Calculated properties

Task: estimate the HSE06 result for the neutral Te vacancy in Cd2HgSe2Te [Cm] (periodic cell with 36 atoms).
Answer: theoretical widest gap near the Fermi level 1.291 eV and theoretical gap between filled and empty levels 1.291 eV

Q: What does r2SCAN give for the neutral S vacancy (4-fold site) in a sheet of tin sesquisulfide (periodic cell with 30 atoms)?
A: The theoretical widest gap near the Fermi level is 0.772 eV and the theoretical gap between filled and empty levels is 0.772 eV.

Task: estimate the HSE06 result for the neutral S vacancy (site 5 of 5) in Mg2Zn4S5Se [Cm] (periodic cell with 36 atoms).
Answer: theoretical widest gap near the Fermi level 3.004 eV and theoretical gap between filled and empty levels 3.004 eV

Q: What does LDA give for Si on the O site in cubic barium zirconate (16.7% Si doping)?
A: The theoretical widest gap near the Fermi level is 0.251 eV and the theoretical gap between filled and empty levels is 0.000 eV.
Experiment gives undoped BaZrO3 (cubic perovskite, Pm-3m) a band gap of 5.3 eV.